Calculated properties

| compound | space group | case | functional | result |
|---|---|---|---|---|
| SnWO5 | I4mm, #107 | - | DFT (PBEsol) | formation energy -1.67 eV per atom |
| K2NiF4-type Ba2ZrS4 | - | ε_biax = +0.5% in the (001) plane | HSE06@PBE | theoretical smallest direct gap 1.782 eV |